Calculated properties

hcp Ag in P63/mmc, -1.5% biaxial strain in the (0001) plane by EAM (force field) (remark: without LO-TO splitting) → top zone-centre optical mode 170 cm^-1